Task: estimate the rev-vdW-DF2 result for MoSnS3Te (P3m1) (remark: doubtful).
Answer: electronic density of states near the Fermi level (within about 0.2 eV) 0.347 states/eV per atom

Q: What does r²SCAN give for Cu2AuSbS4 (I-42m) (uniaxially strained by +1% along [001])?
A: The electronic density of states near the Fermi level (within about 0.2 eV) is 0.094 states/eV per atom, the E(ε) − E(0) is 0.270 meV atom⁻¹ and the uniaxial stress (tension positive) is 0.393 GPa.

Task: estimate the LDA result for BaHgAsH (P4/nmm) (-1% biaxial strain in the (001) plane).
Answer: electronic density of states near the Fermi level (within about 0.2 eV) 0.120 states/eV per atom, E(ε) − E(0) 0.814 meV atom⁻¹ and mean in-plane stress (negative in compression) -0.567 GPa

Q: What does r²SCAN give for CuIrTa (Cmcm)?
A: The electronic density of states near the Fermi level (within about 0.2 eV) is 0.352 states/eV per atom.

Task: estimate the WC result for Rh2W (Immm) (in the WCo2 lattice).
Answer: electronic density of states near the Fermi level (within about 0.2 eV) 0.785 states/eV per atom and average electron speed at the Fermi level 4.902 10⁵ m/s

Q: What does rMS-RPBEl give for VSi2 (P6222) (on the lattice of HfSi2)?
A: The electronic density of states near the Fermi level (within about 0.2 eV) is 0.648 states/eV per atom.

Task: estimate the HSE06 result for fcc Ca (uniaxially strained by +3% along [111]).
Answer: electronic density of states near the Fermi level (within about 0.2 eV) 0.957 states/eV per atom and average electron speed at the Fermi level 5.678 10⁵ m/s

Q: What does BEEF-vdW give for Ru2Ni2LaBaGe4 (C222)?
A: The electronic density of states near the Fermi level (within about 0.2 eV) is 0.660 states/eV per atom.

Q: What does LDA give for HfMoS3Te (P3m1) (+1.6% biaxial strain in the (0001) plane, other dimensions held)?
A: The electronic density of states near the Fermi level (within about 0.2 eV) is 0.343 states/eV per atom, the E(ε) − E(0) is 6.631 meV atom⁻¹ and the mean in-plane stress (negative in compression) is 3.400 GPa.

Task: estimate the LDA result for AuZr7 (P4/mmm).
Answer: electronic density of states near the Fermi level (within about 0.2 eV) 1.270 states/eV per atom

Task: estimate the AM05 result for ordered Sn0.6Ge0.4 (Imm2) (P = 0.5 GPa).
Answer: electronic density of states near the Fermi level (within about 0.2 eV) 0.095 states/eV per atom

Q: What does HSEsol give for AgPt2Hf (I4/mmm)?
A: The electronic density of states near the Fermi level (within about 0.2 eV) is 0.266 states/eV per atom and the average electron speed at the Fermi level is 7.612 10⁵ m/s.

Task: estimate the N12 result for Mg2NbPd3 (P4/mmm) (+2% biaxial strain in the (100) plane, other dimensions held).
Answer: electronic density of states near the Fermi level (within about 0.2 eV) 0.448 states/eV per atom and mean in-plane stress (negative in compression) 5.263 GPa

Task: estimate the r²SCAN result for TiTaN (P-3m1).
Answer: electronic density of states near the Fermi level (within about 0.2 eV) 0.313 states/eV per atom, direction-averaged Drude plasma frequency 3.764 eV, bare in-plane plasma frequency ωp,ab 3.596 eV, free-carrier plasma energy in the c direction 4.079 eV, mean ρ0 × λ over crystal directions 17.43 10⁻¹⁶ Ω m² and basal-plane ρλ 17.46 10⁻¹⁶ Ω m²

Task: estimate the r2SCAN+D3(BJ)-ATM result for InCu (P6/mmm).
Answer: electronic density of states near the Fermi level (within about 0.2 eV) 0.312 states/eV per atom

Q: What does r2SCAN+SOC give for CuPtMg4 (I422) (remark: doubtful)?
A: The electronic density of states near the Fermi level (within about 0.2 eV) is 0.411 states/eV per atom.

Q: What does HSE06 give for Nb2CuSb3 (P-4m2) (uniaxially strained by +1.5% along [001])?
A: The electronic density of states near the Fermi level (within about 0.2 eV) is 0.447 states/eV per atom, the E(ε) − E(0) is 3.157 meV atom⁻¹ and the uniaxial stress (tension positive) is 2.950 GPa.

Q: What does r2SCAN+SOC give for CaAuLi (Imm2) (at 1.5 GPa)?
A: The electronic density of states near the Fermi level (within about 0.2 eV) is 0.442 states/eV per atom.

Task: estimate the HSE06 result for VPt2Al (Fm-3m).
Answer: electronic density of states near the Fermi level (within about 0.2 eV) 0.396 states/eV per atom, spin polarization near EF 14.86 % and maximum local spin moment 2.009 Bohr magnetons

Q: What does r²SCAN give for PdMn2Ti3 (P4/mmm) (in the Hf3Mn2Pd lattice)?
A: The electronic density of states near the Fermi level (within about 0.2 eV) is 0.358 states/eV per atom.

Task: estimate the rev-vdW-DF2 result for PtCu3Mo4 (Fmm2).
Answer: electronic density of states near the Fermi level (within about 0.2 eV) 0.684 states/eV per atom

Task: estimate the r²SCAN result for Ta2TiSb (Ama2) (remark: doubtful: the average over energy may be far from the value at the Fermi level itself, and can even change the other way).
Answer: electronic density of states near the Fermi level (within about 0.2 eV) 0.980 states/eV per atom

Task: estimate the r2SCAN+D3(BJ) result for GeP (R3m).
Answer: electronic density of states near the Fermi level (within about 0.2 eV) 0.023 states/eV per atom

Q: What does HSE06 give for NiIrScMg (F-43m)?
A: The electronic density of states near the Fermi level (within about 0.2 eV) is 0.279 states/eV per atom, the average electron speed at the Fermi level is 5.213 10⁵ m/s, the Voigt–Reuss–Hill shear modulus is 47.41 GPa, the modulus of elasticity (Hill average) is 127.4 GPa, the c11 is 165.7 GPa and the c12 is 121.3 GPa.